First-principles data

With PBEsol, we obtain for MnNbSi₂ (space group P2₁, monoclinic) a lattice parameter along the a axis of 4.751 Å, a b of 4.806 Å, a c-axis length of 4.772 Å, a crystallographic density Dx of 6.223 g/cm^3, a nearest-neighbor distance averaged over all atoms of 2.383 Å and a ∠(a, c) of the conventional cell of 91.89 degrees. With PBE, we obtain for Zn₇S₂Se₅ (space group R3m, rhombohedral) (uniaxially strained by +0.75% along [0001]) a lattice parameter along the a axis of 3.991 Å, a c-axis length of 69.09 Å, a crystallographic density Dx of 4.791 g/cm^3, a nearest-neighbor distance averaged over all atoms of 2.435 Å, a shortest Zn nearest-neighbour distance of 2.365 Å and a distance from zinc to the furthest atom in its first coordination sphere of 2.495 Å. With PBEsol, we obtain for β-Ge₃N₄ (space group P6₃/m, hexagonal) (ε_biax = +1% in the (0001) plane) a lattice parameter along the a axis of 8.137 Å, a c-axis length of 3.071 Å, a crystallographic density Dx of 5.166 g/cm^3, a nearest-neighbor distance averaged over all atoms of 1.845 Å, a shortest Ge nearest-neighbour distance of 1.844 Å and a distance from germanium to the furthest atom in its first coordination sphere of 1.862 Å. When unstrained Ge3N4 (phase not stated) is measured, the density is 5.25 g/cm³ (300 K). When unstrained Ge3N4 (β, P63/m) is measured, a = 8.032, c = 3.078 Å. Calculations on Li₂Co₃TaO₈ (space group R-3m, rhombohedral) (uniaxially strained by -2% along [0001]) with PBEsol yield a lattice parameter along the a axis of 5.799 Å, a c-axis length of 13.59 Å, a crystallographic density Dx of 6.287 g/cm^3, a nearest-neighbor distance averaged over all atoms of 1.905 Å, a shortest O nearest-neighbour distance of 1.889 Å and a distance from oxygen to the furthest atom in its first coordination sphere of 1.991 Å.